First-principles data

| formula | symmetry | theory | remark | energy of mixing from Mn3Si and W3Si in the Pm-3n structure [meV/atom] |
|---|---|---|---|---|
| Mn3W3Si2 | R32 | HSE | doubtful: a missing or small moment may come from starting with too little spin, or none | 566.7 |
| MnW<sub>5</sub>Si<sub>2</sub> | P-4m2 | HSE | doubtful: a missing or small moment may come from starting with too little spin, or none | 222.8 |